{"formula": "wurtzite GaN co-doped with Be (25% of cation sites) and Sn (25% of cation sites)", "case": "zero pressure, one Ga24Be12Sn12N48 SQS", "xc": "r2SCAN+rVV10", "remark": "this method missed its lab check", "ordinary component of the high-frequency dielectric tensor, E ⊥ c": 5.92, "electronic contribution-only relative permittivity ε∞,33, 3 ∥ c": 6.07}
{"formula": "dried a-SiO2 slab with a free OH coverage of 1.4 nm⁻² and strained Si exposed at the surface", "case": "Cl atom (in Cl5Ta; bonded to Ta; Cl-Ta 2.32 Å; one of 3 alike) of reacted TaCl5 (inserted into a surface Si-O bond), adsorbed at a surface density of 0.69 × 10¹⁴ per cm²", "xc": "PBEsol ΔSCF on r2SCAN+rVV10 geometries", "remark": "its lab check passed, but had no case like this; one small patch, and a learned potential made the glass; the surface is metastable, as it has a lower form; other products may be lower", "Cl 2p3/2 core-electron binding energy (CEBE) from the adsorbate-free substrate's vacuum level on a scale anchored to one measured line [eV]": 204.44}
{"formula": "a-InGaZnO4 (cooling rate 270 K/ps)", "case": "Ga atom (bonded to 4 O; 3.44 Å from the defect) at interstitial H (charge +1; as a hydroxyl; nearest metals Ga at 2.3 Å, Zn at 2.5 Å, Zn at 2.6 Å, Ga at 2.6 Å and Zn at 2.8 Å)", "xc": "HSE06 on r2SCAN geometries", "remark": "such values missed their lab check; a learned potential made the glass; includes a lasting rearrangement of the glass", "⁷¹Ga C_Q [MHz]": 10.8}
{"formula": "clean W(110)", "case": "reaction Hf(NMe2)4 → C8H23HfN4* + H* (by C-H scission; Hf(NMe2)4 = tetrakis(dimethylamido)hafnium) at a full inhibitor layer of hexafluoroacetylacetone (enol) (bound by Hhfac → C5HO2F6* + ½ H2; 2.0 per nm²), supercell area of 1.48 nm²", "xc": "r2SCAN+rVV10", "remark": "not checked against measurements; the inhibitors move aside, over an unknown barrier", "apparent barrier (transition state vs. separated reactants) [eV]": -0.58, "activation barrier from the adsorbed state [eV]": 0.50, "ETS(inhibited) − ETS(uninhibited), each at its best site [eV]": 3.04}
{"formula": "CH3C(CH)CHC(CH3)CH2O* dissociation to CH3C(C)CHC(CH3)CH2O* + H* at the (0001) surface of ruthenium", "xc": "r2SCAN+rVV10//rev-vdW-DF2", "remark": "not checked against measurements", "ΔrE for separately adsorbed species [eV]": -0.44}
{"formula": "fluorine interstitial defect in amorphous In-Ga-Zn oxide of metal composition In:Ga:Zn = 2:1:3", "case": "Fermi level at the conduction band edge, relative to ½F2", "xc": "HSE", "remark": "a learned potential made the glass; not checked against measurements", "standard deviation of the site-dependent formation energy for the charge state q = -1 [eV]": 0.23}
{"formula": "a-Si2N2O with NH2, OH and NH surface densities of 1.7, 3.4 and 3.4 nm⁻²", "case": "PH3 adsorbed, supercell area of 1.18 nm²", "xc": "r2SCAN+rVV10", "remark": "one patch of a glass that a learned potential made; the slab has a lower form", "dipole moment change per cell upon adsorption (positive end outward = positive) [e Å]": 0.03, "ΔE_ZPE of adsorption [eV]": 0.05, "molar entropy of adsorption (harmonic) at 250 °C and 1 bar [J/(mol K)]": -115}
{"formula": "monoclinic Hf0.5Zr0.5O2, space group P21/c, doped with beryllium (6.25% of cation sites) and containing 3.12% compensating oxygen vacancies", "case": "zero pressure, one Hf15Zr15Be2O62 SQS", "xc": "HSE", "remark": "not checked against measurements", "calculated band gap (counting any defect levels) [eV]": 5.4}
{"formula": "amorphous In-Ga-Zn oxide (In:Ga:Zn = 4:2:3)", "case": "In atom (with a share of the trapped electrons; neighbours O at 2.13, 2.13 and 2.26 Å; nearest metal In at 2.81 Å; 1.49 Å from the defect) at an O vacancy (charge 0; the missing O was bonded to 3 In; nearest metals In at 1.5 Å, In at 2.1 Å, In at 2.5 Å, Zn at 2.8 Å and Zn at 3.3 Å)", "xc": "r2SCAN ΔSCF", "remark": "not checked against measurements; a learned potential made the glass", "indium 3d core-level binding energy minus its mean value in the film without defects [eV]": 0.03}
{"formula": "wurtzite GaN with 8.33% of the anions replaced by As", "case": "zero stress, Ga48N44As4 supercell, lowest-energy unconstrained polarization switching path found for 48 formula units", "xc": "r2SCAN+rVV10", "volume per cation at the transition state [Å³]": 24.71, "ratio of lattice constants c/a at the transition state": 1.654, "calculated band gap (at the transition state) [eV]": 1.7}
{"formula": "silicon (100) surface, 2×1 dimer reconstruction, with one chlorine atom on each dimer atom", "case": "reaction Cl* + AsH3 → AsH2* + HCl, supercell area of 1.18 nm²", "xc": "ωB97M-V//r2SCAN+rVV10 with a CCSD(T) cluster correction", "remark": "r2SCAN+rVV10 missed its lab check on barriers", "apparent barrier (transition state vs. separated reactants) [eV]": 1.06}
{"formula": "gaseous PbO2", "case": "name: lead dioxide", "xc": "binary-encounter-Bethe (BEB) theory on Hartree-Fock orbitals with an ωB97M-V threshold", "remark": "not checked against measurements; too low, as an outer core shell is left out", "electron collisional ionisation rate coefficient in a Maxwellian plasma with kT_e = 2 eV [m³/s]": 1.1e-16, "electron collisional ionisation rate coefficient in a Maxwellian plasma with kT_e = 3 eV [m³/s]": 1e-15, "electron collisional ionisation rate coefficient in a Maxwellian plasma with kT_e = 5 eV [m³/s]": 7.5e-15, "electron collisional ionisation rate coefficient in a Maxwellian plasma with kT_e = 10 eV [m³/s]": 4.1e-14}
{"formula": "second intermediate in the aqueous cleavage of the Si-N bond of SiF2-NH in the ring SiF2NH(SiH2NH)2 (a cluster model of silicon nitride) by HF", "case": "3 further explicit waters, etchant at 1 mol/L, associative path; at this point: adduct", "xc": "ωB97M-V/SMD//B3LYP-D4", "Si–N(leaving group) Wiberg bond index": 0.45, "q_IAO(central Si) [e]": 1.94, "IAO partial charge of the leaving nitrogen atom [e]": -0.96}
{"formula": "ZnTe", "sg": "F-43m", "case": "N on Te's site next to interstitial H, charge 0, C3v symmetry, local vibrational mode: the 2nd highest of 5, a bend or wag of H across its bond to N, 2-fold degenerate", "xc": "r²SCAN", "H→D isotope shift of the defect's harmonic vibrational frequency [cm^-1]": -214.2, "ratio of harmonic wavenumbers before and after replacing the H atom in the defect with deuterium": 1.333, "harmonic ¹⁴N → ¹⁵N isotope shift for the defect N atom [cm^-1]": -2.2}
{"formula": "bare (110) face of RuAl", "case": "Cl atom (bonded to Si; one of 2 alike) of intact adsorbed SiCl4, adsorbed at a surface density of 1.00 × 10¹⁴ per cm²", "xc": "RPBE ΔSCF on r2SCAN+rVV10 geometries", "remark": "its lab check passed, but had no case like this; at best metastable, as a reacted form is lower; a charge-transfer final state, so the main line may lie higher", "Fermi-referenced Cl 2p3/2 XPS binding energy calibrated to a single measured peak [eV]": 200.69}
{"formula": "thermal ALD of Mo on Mo(110) from MoI4, then CH3CH2OH", "case": "doses: 10 Pa for 2 s then 100 Pa for 10 s, with 5 s purges", "xc": "a mean-field microkinetic model on RPBE//rev-vdW-DF2 (worse than guessing on published processes)", "remark": "this model missed its lab check; no growth of Mo; that may be false, as this functional puts deposition too far uphill", "net growth per cycle (GPC) of Mo at 100 °C [atoms/nm²]": 0.0054}
{"formula": "H2Se adsorbed on the hydroxylated α-Al2O3 (0001) surface (15.3 bridging OH nm⁻²)", "case": "coverage 0.73 × 10¹⁴ cm⁻², molecular state", "xc": "RPBE-D3//r2SCAN+rVV10", "remark": "not checked against measurements", "adsorption energy E_ads (negative = exothermic) [eV]": -0.47}
{"formula": "hydroxylated monoclinic HfO2(-111) surface with 2.3 terminal and 2.3 bridging OH groups per nm²", "case": "reaction O-H* + Hf(NMe2)4 → O-Hf(NMe2)3* + HNMe2 (Hf(NMe2)4 = tetrakis(dimethylamido)hafnium), supercell area of 1.31 nm²", "xc": "r2SCAN+rVV10", "remark": "this method missed its lab check on barriers", "activation barrier from the adsorbed state [eV]": 0.27, "apparent barrier (transition state vs. separated reactants) [eV]": -2.85}
{"formula": "Cl on Se's site beside Cl on Se's site in the same plane in free-standing monolayer 2H-WSe2", "xc": "HSE", "remark": "not checked against measurements", "uncharged-defect formation energy (μ from Cl2 gas and solid Se) [eV]": 2.64}
{"formula": "O occupying a single Si vacancy 4.2 Å below the MnP-type RhSi(011) surface with Si termination", "case": "b < a < c setting, O relaxes off-site", "xc": "RPBE on rescaled rev-vdW-DF2 geometries", "remark": "the same calculation in rev-vdW-DF2 missed its lab check on pure metals", "substitutional formation energy E_f (μ_O from gaseous H2O minus H2, μ_Si from bulk solid Si) [eV]": 4.10}
{"formula": "single Ir adatom on the Cu(100) surface", "xc": "transition-state theory on RPBE with r2SCAN+rVV10's prefactor", "remark": "the same calculation in r2SCAN+rVV10 missed its lab check on barriers", "surface-diffusion hop rate per path, lowest-barrier direction, 25 °C [s⁻¹]": 7e-07, "surface-diffusion hop rate per path, lowest-barrier direction, 100 °C [s⁻¹]": 0.0039, "surface-diffusion hop rate per path, lowest-barrier direction, 250 °C [s⁻¹]": 73, "surface-diffusion hop rate per path, lowest-barrier direction, 400 °C [s⁻¹]": 17000}
{"formula": "β-Si3N4(0001) with surface densities of 6.0 nm⁻² for NH2 and 6.0 nm⁻² for NH", "case": "cell's unreacted N-H bonds (22, held in place) around the step N-H* + SiMe3Cl → N-SiMe2Cl* + CH4, simulation cell of 1.5 nm²", "xc": "PBEsol Born charges", "remark": "not checked against measurements; rough, from few k-points", "total infrared stretching intensity before the reaction step, polarised perpendicular to the surface [km/mol]": 230}
{"formula": "gaseous Ni(MeCp)", "case": "name: (methylcyclopentadienyl)nickel", "xc": "ωB97M-V without VV10//ωB97X-D3(BJ)", "remark": "not checked against measurements", "mean static electronic polarizability ⟨α⟩ [Å³]": 13.5}
{"formula": "TiBr* dissociation to Ti* + Br* at the N/Ti-terminated TiN(100) surface", "xc": "RPBE//rev-vdW-DF2", "remark": "this method puts whole depositions too far uphill", "ΔrE for separately adsorbed species [eV]": 1.06}